According to r2SCAN+D3(BJ), P_Se (site 1 of 6) in cadmium zinc selenide (CdZn5Se6) [Cm, No. 8] (on 1 of 18 sublattice sites) has a substitution energy of 2.13 eV.
At the HSE06 level, Ga_Zr in cubic zirconium monocarbide (on 1 of 16 sublattice sites) (remark: doubtful: it includes the strain energy of another functional's geometry) shows a substitution energy of 6.18 eV.